Calculated properties

At the HSE level, CuFPbS in No. 129 shows a computed Eg (direct) of 2.14 eV, a computed Eg (with SOC) of 1.70 eV and a computed minimum vertical band gap in the presence of SOC of 1.94 eV.
At the HSE level, CsFeNaO₃ in No. 63 shows a computed Eg (direct) of 1.58 eV.
According to HSE, Sb2O2S in P21/m has a computed Eg (direct) of 3.03 eV, a computed Eg (with SOC) of 2.95 eV and a computed minimum vertical band gap in the presence of SOC of 3.01 eV.
At the r²SCAN+rVV10 level, ClI₂Zr in No. 38 shows a computed Eg (direct) of 0.36 eV and a computed Eg (with SOC) of 0.21 eV.
According to HSE, YVSe2S2 in P-1 has a computed Eg (direct) of 1.84 eV and a computed Eg (with SOC) of 1.71 eV.
At the HSE level, K₂MgSe₄Si in No. 121 shows a computed Eg (direct) of 3.71 eV and a computed Eg (with SOC) of 3.69 eV.
At the HSE level, RbKPuCl6 in P-31c shows a computed Eg (direct) of 2.88 eV.
At the r²SCAN+rVV10 level, CsPbTbCl6 in P312 (remark: 4f levels left out) shows a computed Eg (direct) of 5.01 eV.